Simulation summary

- Ti5Sn2 (space group C2/m, #12), Nb substitutional on Ti (site 1 of 3), 1/20 substitution: r2SCAN+D3(BJ) substitution energy 0.35 eV
- wurtzite-derived Zn2PN3, As substitutional on N (next to 1 P), 1/18 substitution: r²SCAN substitution energy 3.45 eV
- Pt2Ni3CuAl6 (space group Cm), Ga substituting for Pt (next to 8 Al, 1 Cu, 4 Ni and 1 Pt), 1 in 6: PET-OMat-S (machine-learned potential) substitution energy 2.51 eV
- Sc3C2Sb (space group P63/mmc, #194), W substitutional on Sc (3-fold site), 1/18 substitution: HSE06 (remark: doubtful: the cells may differ in a second way, such as a distortion that only some of them made, so their differences needn't come from the stated change) substitution energy -0.42 eV
- anti-NiAs-type niobium nitride, B substitutional on N, 1/18 substitution: vdW-DF3-opt1 substitution energy 2.10 eV
- Tl2PtCl4Br2 (space group I4/mmm, #139), Sb substitutional on Pt, 1/4 substitution: r2SCAN+rVV10 (remark: doubtful: it includes the strain energy of another functional's geometry) substitution energy -0.71 eV
- ZrIn2Al (space group I4/mmm), Si substituting for Al, 1 in 9: r2SCAN+SOC (remark: doubtful: it includes the strain energy of another functional's geometry) substitution energy 0.10 eV
- SrAuCuSi2 (space group I-4m2, #119), Ni substitutional on Cu, 1/5 substitution: rMS-RPBEl (remark: doubtful: it includes the strain energy of another functional's geometry) substitution energy -0.24 eV
- Pt3Al (space group I4/mcm), Pb substituting for Pt (site 1 of 2), 1 in 24: r²SCAN substitution energy 1.37 eV
- ordered Ag2Te0.5Se2.5 (space group I4/m, #87), S substitutional on Se (next to 5 Ag and 1 Te), 1/15 substitution: HSE06 (remark: doubtful: it includes the strain energy of another functional's geometry) substitution energy 0.11 eV
- W4C3 (space group I4/mmm, #139), N substitutional on C (site 2 of 2), 1/15 substitution: PET-OMat-S (machine-learned potential) substitution energy -0.41 eV
- magnesium cyanamide (MgCN2) (space group P63/mmc, #194), In substitutional on Mg, 1/18 substitution: r²SCAN (remark: doubtful) substitution energy 4.40 eV